- GdNbO4 [C2/c], Hf substituting for Nb, 1 in 4: r²SCAN total spin magnetic moment of the cell 27 μB, maximum atom-resolved spin moment 6.927 μB
- SnAu3Sb2(100) [I4/mmm, #139], thickness t = 6.0 Å: HSE calculated band gap 0.0 eV
- CuCoRu(10-10) [P-3m1, #164], thickness t = 4.5 Å: HSE calculated band gap 0.0 eV
- CoLuH3 [Cmcm, #63]: HSE density of states N(E) averaged over approximately E_F ± 0.2 eV 0.089 states/eV per atom